* orthorhombic GaAlB2Sb4 (#25), (001) in-plane biaxial strain of +3%, no out-of-plane cell relaxation: optPBE-vdW (remark: without LO-TO splitting) highest optical phonon frequency at Γ 462 cm^-1
* cubic SrHe2TiF6 (#225): HSE theoretical direct gap Eg,dir 7.222 eV
* monoclinic AgBa2Br5 (#15): GGA-PBEsol bulk elastic modulus 29 GPa
* tetragonal AcAgOS (#129): CAM-B3LYP (remark: without LO-TO splitting) highest optical phonon frequency at Γ 460 cm^-1
* tetragonal MnZn3Se4 (#111): GGA-PBEsol (remark: doubtful) directionally averaged hole effective mass (harmonic mean) 0.434 m_e
* Ca4Zr3PbO12 (Im-3m): GGA-PBEsol conduction-band effective mass 0.35 m_e
* orthorhombic W2TaMo3 (#35): EAM (force field) (remark: without LO-TO splitting) highest optical phonon frequency at Γ 268 cm^-1
* orthorhombic Ag3Au3TaNbS8 (#21): GGA-PBEsol bulk elastic modulus 35 GPa
* tetragonal Al2CO (#115): RPA@r²SCAN heat of formation -1.50 eV atom⁻¹
* SiGe (P-6m2), -0.5% biaxial strain in the (0001) plane: r²SCAN cell volume per atom 21.1 Å3/atom
* rhombohedral Na2ZnGeCl6 (#146): r²SCAN density ρ 2.539 g/cm^3, average distance from each atom to its closest neighbor 2.393 Å, unit-cell parameter a 6.720 Å, c lattice constant 19.90 Å, avg. NN distance at the Na site (6 neighbors) 2.833 Å
* trigonal Pt3TeSSe4 (#156), -1% (0001) biaxial strain: LDA density of states within about 0.2 eV of the Fermi energy 0.233 states/eV per atom
* TlInS2 (R3m): r²SCAN Debye temperature ΘD from the average sound velocity 221.8 K
* orthorhombic Ti3Mo (#38): GGA-PBEsol (remark: without LO-TO splitting) highest optical phonon frequency at Γ 216 cm^-1
* corundum V2O3 (R-3c): vdW-DF-cx density of states within about 0.2 eV of the Fermi energy 0.309 states/eV per atom, spin polarisation near the Fermi level 21.83 %, maximum spin magnetic moment on a single atom 0.984 μ_B; vs lab value: ordered moment = 1.2 μB (for V)
* cubic NaMoTl2F6 (#225), (111) in-plane biaxial strain of +2%, no out-of-plane cell relaxation: DD-r²SCANH maximum spin magnetic moment on a single atom 2.033 μ_B